- ordered Cs0.25K0.75 (P4/mmm), (110) surface, 11.3 Å thick film: DFT-PBEsol electron work function 2.3 eV
- TaMoS2Se2 (P-6m2), As substituting for Se, 1 in 8: DFT (LDA) (remark: doubtful: it includes the strain energy of another functional's geometry) energy of substitution 1.5 eV
- NiAs-type RhBi (P63/mmc), (10-10) surface, 14.5 Å thick film: PW91 (remark: doubtful: it includes the strain energy of another functional's geometry) E_surf 0.7 J m⁻²
- costibite (CoSbS), (010) surface, 9.7 Å thick film: DFT-r2SCAN (remark: doubtful: it includes the strain energy of another functional's geometry) E_surf 1.4 J m⁻²
- Ag1 La1 O1 S1 (P4/nmm), (100) surface, 8.1 Å thick film: HSE06@PBE calculated smallest valence-to-conduction band gap at the same k-point 2.278 eV
- W4Se7Te (P3m1), neutral Te-on-W antisite (site 3 of 4), 36-atom cell, from the pure elements: DFT (LDA) (remark: doubtful: it includes the strain energy of another functional's geometry) E_form 4.1 eV
- In2 Mg1 N4 Ti1 (P-6m2): DFT-PBEsol bulk modulus B 153 GPa
- Ni1 Ru1 (R-3m), (10-10) surface, 3.7 Å thick film: DFT-PBEsol electronic density of states near the Fermi level (within about 0.2 eV) 2.027 states/eV per atom